DyV6Sn6 in P6/mmm, No. 191 by r2SCAN → CIELAB lightness L* 73, color coordinate a* 2, CIELAB b* 2, chroma (C*_ab) 3
Hf2RuSi2 in Immm, No. 71 by r2SCAN → CIELAB lightness L* 77, color coordinate a* -1, CIELAB b* 9, chroma (C*_ab) 9
Sc3RuGa2 in P4/mmm by r2SCAN → CIELAB lightness L* 80, color coordinate a* -1, CIELAB b* 3, chroma (C*_ab) 4
Zr6ZnSn in Pm-3, No. 200 by r2SCAN → CIELAB lightness L* 83, color coordinate a* 1, CIELAB b* 3, chroma (C*_ab) 3
ScZr2 in C2/m by r2SCAN → CIELAB lightness L* 82, color coordinate a* 0.00, CIELAB b* 0.00, chroma (C*_ab) 0.00
Ta4SiP in P4/mcc, No. 124 by r2SCAN → CIELAB lightness L* 77, color coordinate a* -1, CIELAB b* 0.00, chroma (C*_ab) 1
V7Mo3Cr2 in I4/mmm, No. 139 by r2SCAN → CIELAB lightness L* 81, color coordinate a* -1, CIELAB b* 2, chroma (C*_ab) 2
La2Pd4CuAl3 in P-4m2, No. 115 by r2SCAN → CIELAB lightness L* 79, color coordinate a* 2, CIELAB b* 4, chroma (C*_ab) 4
La4B4Cl5 in C2/m, No. 12 by r2SCAN → CIELAB lightness L* 60, color coordinate a* -15, CIELAB b* 6, chroma (C*_ab) 16
Pd6Au5Bi in Immm, No. 71 by r2SCAN → CIELAB lightness L* 82, color coordinate a* 1, CIELAB b* 5, chroma (C*_ab) 5
Sc2CrRu5B2 in P4/mbm by r2SCAN → CIELAB lightness L* 81, color coordinate a* 0.00, CIELAB b* 3, chroma (C*_ab) 3
TaMnFeIr in F-43m by r2SCAN → CIELAB lightness L* 80, color coordinate a* -2, CIELAB b* 3, chroma (C*_ab) 3